nickel aluminate [I41/amd, #141], Cu_Al defect, on 1 of 8 sublattice sites by HSE06 → density of states within about 0.4 eV of the Fermi level 0.007 states/eV per atom, net spin moment of the cell 10 μB, largest spin moment on one atom 1.739 μB
Sr4RhAg2 [C2/m], (110) surface, 4.4 Å film by PBEsol → density of states within about 0.2 eV of the Fermi level 0.590 states/eV per atom
Ti3AuAl2 [Cmmm, #65], (100)-oriented surface, d_slab = 5.8 Å by r2SCAN → density of states within about 0.2 eV of the Fermi level 1.139 states/eV per atom
Ti2NbGe6 [C222, #21], (001)-oriented surface, d_slab = 6.7 Å by HSE06 → work function 4.31 eV
V4Al5 [I4/mmm, #139] by r2SCAN → density of states within about 0.4 eV of the Fermi level 0.652 states/eV per atom
Ba2Bi2Se5 [P-3m1, #164], As_Se defect (next to 3 Bi), on 1 of 20 sublattice sites by HSE06+D3(BJ) → substitution energy 1.78 eV
BaMn2C2 [I4/mmm] by LDA → density of states within about 0.2 eV of the Fermi level 0.810 states/eV per atom, spin polarisation near the Fermi level -1.24 %, largest spin moment on one atom 0.783 μB
Rh2O3(II)-type aluminum oxide, Mo_Al defect, 6.25% Mo doping by r2SCAN (remark: doubtful: the cell isn't fully relaxed) → net spin moment of the cell 3 μB, largest spin moment on one atom 1.827 μB
Pb3Sn2STe4 [R3m] by HSE06 → calculated smallest direct gap 0.847 eV
LiCu3MnS4 [P-43m, #215], neutral Cu_Mn defect, 36-atom host supercell by OFR2 → net spin moment of the cell 6.215 μB, largest spin moment on one atom 2.612 μB
ordered Hf3Te0.5S0.5 [I222, #23] by AM05 (remark: doubtful: it includes the strain energy of another functional's geometry) → energy of mixing from Hf3Te and Hf3S in the I-4 structure 23.85 meV/atom
Sc3P [Pnma] by r²SCAN+D3(BJ)-ATM → density of states within about 0.4 eV of the Fermi level 0.892 states/eV per atom
CrPt5P [P4/mmm], Sb substituting for Cr, 1 in 4 by OFR2 → density of states within about 0.4 eV of the Fermi level 0.605 states/eV per atom, spin polarisation near the Fermi level 58.32 %, net spin moment of the cell 11.31 μB, largest spin moment on one atom 3.378 μB
Ti4NiZn [P4/mmm] by r²SCAN+rVV10 (remark: doubtful: it includes the strain energy of another functional's geometry) → formation energy -0.25 eV per atom
Ir3InAl2 [P4/mmm], Si substituting for In, 1 in 4 by PBEsol (remark: doubtful) → density of states within about 0.4 eV of the Fermi level 0.239 states/eV per atom
Li2TlAsS4 [I-42m], (100) surface, 9.9 Å film by r2SCAN → calculated smallest direct gap 2.238 eV
Zr2Sn [I4/mmm, #139], neutral Zr_i defect, 27-atom host supercell by HSE06 (remark: doubtful: the average over energy may be far from the value at the Fermi level itself, and can even change the other way) → density of states within about 0.4 eV of the Fermi level 0.476 states/eV per atom
Ir5Pt [P4/mmm, #123], (101)-oriented surface, d_slab = 10.6 Å by r2SCAN → mean distance to the nearest neighbour 2.627 Å, distance between the film's outermost nuclei 9.404 Å, shortest distance between two atoms 2.583 Å
diindium pentatelluride(II) [C2/c, #15], two-dimensional crystal, number of layers: 1 by HSE06+D3(BJ) → ionization potential 5.55 eV
copper(II) tantalate [Imm2, #44] by WC → largest spin moment on one atom 0.540 μB
AgAu2Sn [Cmc21, #36] by r2SCAN (remark: doubtful: the cell and its end members may not have kept one structure) → energy of mixing from Au3Sn and Ag3Sn in the Cmcm structure -12.38 meV/atom
orthorhombic CaVO3 [Pnma, #62], (100)-oriented surface, d_slab = 8.0 Å by PBEsol (remark: doubtful) → surface energy 1.21 J/m²
MoRh2Al [P4/mmm, #123] by PBEsol (remark: without LO-TO splitting) → highest zone-center phonon frequency 347 cm⁻¹
Co4Pd [R-3m], (11-20) surface, 8.9 Å film by PBEsol → work function 4.57 eV